Simulation summary

At the r²SCAN molecular dynamics level, the recoil ejection of SiCl from the surface of H-terminated Si(111) (initially one H per surface Si) with 5.2 H atoms per nm² replaced by Cl (single trajectory, recoil energy 8.998 eV, whole SiCl group kicked along the outward surface normal, 3 Si–Si bonds to the surface, group's Si atom 2.07 Å below the topmost atom, 1.15 nm² cell, 0 K) shows a kinetic energy of the SiCl centre-of-mass motion normal to the surface after 9.94 fs of 8.10 eV, a kinetic energy of the SiCl centre-of-mass motion normal to the surface after 20.82 fs of 6.01 eV, a kinetic energy of the SiCl centre-of-mass motion normal to the surface after 35.24 fs of 3.54 eV, a kinetic energy of the SiCl centre-of-mass motion normal to the surface after 50.64 fs of 2.28 eV, a kinetic energy of the SiCl centre-of-mass motion normal to the surface after 72.64 fs of 1.42 eV and a kinetic energy of the SiCl centre-of-mass motion normal to the surface after 99.04 fs of 0.94 eV.